LiZnNiF$_6$ (space group P4$_2$nm); HSE; computed bandgap 2.61 eV